Computed values

We ran optB88-vdW on an isolated sheet of Ta<sub>3</sub>TeI<sub>7</sub> (P6<sub>3</sub>mc) (thickness of 2 layers) (remark: doubtful) and found that its valence band maximum below the vacuum level is 5.34 eV. When Pt<sub>6</sub>CrY (P4/mmm) is calculated with r²SCAN, the a-axis lattice constant is 3.995 angstrom and the c lattice constant is 8.045 angstrom.